{"formula": "monoclinic Mn5Fe2", "sg": "#15", "xc": "r²SCAN", "net magnetic moment μ [Bohr magnetons per atom]": 0.00}
{"formula": "rhombohedral VO(BO3)", "sg": "#160", "xc": "r²SCAN+U", "net magnetic moment μ [Bohr magnetons per atom]": 0.00}
{"formula": "MgZn2N2", "sg": "Pmma", "xc": "HSE", "average volume per atom [Å3/atom]": 11.9}
{"formula": "monoclinic Cu2CdSiTeSe3", "sg": "#8", "xc": "HSE", "largest eigenvalue of the κ_l tensor at 300 K (HSE06 + BTE) [W m-1 K-1]": 3.28}